C_i at the asymmetric Σ17 61.9° (1 5̄ 5)/(7̄ 1̄ 1) GB in fluorite CoSi₂, site ranked 56 of 107 from the most stable by a learned potential, 0.99 solute atoms per nm² by RPBE (remark: not checked against measurements; may depend on the cell's size) → energy of segregation from the most favourable site in bulk CoSi₂ (negative if exothermic) 0.31 eV